r2SCAN+rVV10 shifted to the HSE06 gap predicts that rhombohedral Rb2Na2BaSb2 (R-3m) has a calculated onset energy in excess of the band gap Eg of 0.16 eV, an energy at which direct absorption first reaches 10 per micrometre of 1.89 eV, a coefficient of direct absorption for 589 nm light of 16 per μm and an ideal PCE at 0.5 μm absorber thickness (direct transitions only) of 27.9 %.
r²SCAN predicts that monoclinic Li4GaRuO6 (C2) has an electron effective mass along the b axis of 2.5 m₀, an effective electron mass at 3° to the a direction of 7.7 m₀ and a conduction-band effective mass at 3° from the normal to the (001) plane of 20 m₀.
r²SCAN predicts that triclinic SrCaSmBiO6 (P-1) has an E(VB) − E(VB−1) of 0.02 eV.
r²SCAN gives Ba9Ga4 (I4/m) a Ga magnetic moment of 0.16 Bohr magnetons.
r²SCAN gives rhombohedral CaUO4 a bulk-to-shear modulus ratio of 2.31, a longitudinal acoustic velocity of 5.72 km s⁻¹, a shear sound velocity of 3.00 km s⁻¹, a mean sound velocity vm of 3.35 km s⁻¹, a θD of 428 K and a minimum lattice thermal conductivity of 1.2 W m⁻¹ K⁻¹.
r²SCAN gives rhombohedral CaLa3 (R-3m) a plasma energy of 2.51 eV, an RMS Fermi velocity of 2.47 ×10⁵ m/s, a ρ0 × λ of 21.2 ×10⁻¹⁶ Ω m², a smallest intraband plasma frequency of 2.43 eV, a largest principal value of ωp of 2.55 eV and a resistivity scaling figure of merit ρλ for the best axis of 20.0 ×10⁻¹⁶ Ω m².
r²SCAN gives Ca5Cu3 (P4/mmm) a plasma energy of 4.55 eV, an RMS Fermi velocity of 5.13 ×10⁵ m/s, a ρ0 × λ of 13.7 ×10⁻¹⁶ Ω m², a smallest intraband plasma frequency of 4.49 eV, a largest principal value of ωp of 4.67 eV and a resistivity scaling figure of merit ρλ for the best axis of 13.0 ×10⁻¹⁶ Ω m².
r²SCAN predicts that tetragonal Ca5Pd2Bi (I4/mcm) (remark: metallic, and in good metals electrons carry most of the heat) has a bulk-to-shear modulus ratio of 2.10, a longitudinal acoustic velocity of 3.69 km s⁻¹, a shear sound velocity of 1.99 km s⁻¹, a mean sound velocity vm of 2.22 km s⁻¹, a θD of 217 K and a minimum lattice thermal conductivity of 0.46 W m⁻¹ K⁻¹.